Computed values

| crystal | system | theory | remark | net Mo growth per cycle (300 °C) [atoms/nm²] |
|---|---|---|---|---|
| AB-type thermal ALD process for Mo on Mo(110) (A = Mo((CH3)3CN)2(N(CH3)2)2, B = Si2H6) | doses: 10 Pa for 2 s then 100 Pa for 10 s, with 5 s purges | a mean-field microkinetic model on rev-vdW-DF2 (worse than guessing on published processes) | this model missed its lab check; the model has no sink for the precursor's carbon, so any that stays limits growth; saturation is unsure, as dense layers rebuild the surface; no growth of Mo, with solid Si3N4 favoured; that may be false, as this functional puts deposition too far uphill | 0.00 |